PtSi(100) with a PrMg(110) overlayer, coincidence cell 3 was studied in r2SCAN+rVV10, where its ideal work of separation equals 3.19 J/m^2, its d_min (film–substrate) equals 2.59 Å and its ΔΦ (film relative to the substrate) equals -1.61 eV.
PtTeS on Mo0.25W0.75Te2 was studied in r2SCAN+rVV10 (remark: unreliable, as it has next to no gap), where its interlayer binding energy equals 18.0 meV/Å², its separation between the two sheets equals 3.49 Å and its interface dipole potential step equals 0.632 eV.